Simulation summary

## L12 TiAl<sub>3</sub>, +0.75% biaxial strain parallel to (001)
DFT-PBEsol results
N(E) within ~0.2 eV of E<sub>F</sub>: 0.599 states/eV per atom
mean Fermi velocity ⟨v<sub>F</sub>⟩: 5.155 10⁵ m/s
strain energy: 1.013 meV/atom
average in-plane stress (σ<sub>xx</sub> + σ<sub>yy</sub>)/2 (tensile > 0): 1.630 GPa

## Mg<sub>2</sub>PdO<sub>3</sub> [Immm], under +2.25% shear between [100] and [010]
DFT-PBEsol results
N(E) within ~0.2 eV of E<sub>F</sub>: 0.617 states/eV per atom
strain energy: 1.241 meV/atom
shearing stress (τ): 1.752 GPa

## Ti<sub>4</sub>CoRh [P4/mmm]
revTPSS results
N(E) within ~0.2 eV of E<sub>F</sub>: 0.682 states/eV per atom

## CoAgCu<sub>3</sub> [R3m], (0001) plane strained biaxially by -3%, remaining dimensions unchanged
DFT-r2SCAN results
N(E) within ~0.2 eV of E<sub>F</sub>: 0.400 states/eV per atom
spin polarization near the Fermi level: -34.84 %
largest atomic spin magnetic moment: 1.909 μB
strain energy: 31.30 meV/atom
average in-plane stress (σ<sub>xx</sub> + σ<sub>yy</sub>)/2 (tensile > 0): -14.04 GPa

## NbAu<sub>2</sub> [P6/mmm], +3% biaxial strain parallel to (0001)
rMS-RPBEl results
remark: doubtful
N(E) within ~0.2 eV of E<sub>F</sub>: 0.312 states/eV per atom
mean Fermi velocity ⟨v<sub>F</sub>⟩: 5.571 10⁵ m/s

## PdNiIn2Bi [P3m1], +0.75% biaxial strain in the (10-10) plane
DFT-r2SCAN results
N(E) within ~0.2 eV of E<sub>F</sub>: 0.482 states/eV per atom
average in-plane stress (σ<sub>xx</sub> + σ<sub>yy</sub>)/2 (tensile > 0): 0.535 GPa

## Sc3CoIn [P63/mmc], -2.4% uniaxial strain along [1-100]
MS2 results
N(E) within ~0.2 eV of E<sub>F</sub>: 0.895 states/eV per atom

## Pd2NiGe4 [R-3m]
DFT-r2SCAN results
N(E) within ~0.2 eV of E<sub>F</sub>: 0.374 states/eV per atom

## Lu<sub>5</sub>IrIn<sub>4</sub> [P4/mmm]
MS0 results
N(E) within ~0.2 eV of E<sub>F</sub>: 0.629 states/eV per atom

## Ag<sub>3</sub>Pd<sub>3</sub>InSb [Imm2], -2.4% biaxial strain parallel to (010)
DFT-PBEsol results
N(E) within ~0.2 eV of E<sub>F</sub>: 0.391 states/eV per atom
strain energy: 13.61 meV/atom
average in-plane stress (σ<sub>xx</sub> + σ<sub>yy</sub>)/2 (tensile > 0): -5.550 GPa

## B11 TiCu, under +1.5% shear between [110] and [001]
DFT (LDA) results
N(E) within ~0.2 eV of E<sub>F</sub>: 0.621 states/eV per atom
mean Fermi velocity ⟨v<sub>F</sub>⟩: 3.817 10⁵ m/s

## LiYbAu<sub>2</sub>P<sub>2</sub> [P-3m1], using the LiYbCu<sub>2</sub>P<sub>2</sub> cell parameters
DFT (LDA) results
remark: doubtful: differences from other cells or methods may come from unequal k-meshes, smearings or other settings
N(E) within ~0.2 eV of E<sub>F</sub>: 0.081 states/eV per atom

## CoNi3Sn2 [P-3m1], -2.4% biaxial strain in the (0001) plane
r²SCAN+rVV10 results
N(E) within ~0.2 eV of E<sub>F</sub>: 0.629 states/eV per atom

## V<sub>2</sub>Sb [I4/mmm]
rSCAN results
N(E) within ~0.2 eV of E<sub>F</sub>: 0.947 states/eV per atom
mean Fermi velocity ⟨v<sub>F</sub>⟩: 3.353 10⁵ m/s

## MoCu2B4 [Immm]
DFT-PBEsol results
N(E) within ~0.2 eV of E<sub>F</sub>: 0.568 states/eV per atom

## NaAuSe<sub>2</sub> [C2/m]
DFT (LDA) results
N(E) within ~0.2 eV of E<sub>F</sub>: 0.137 states/eV per atom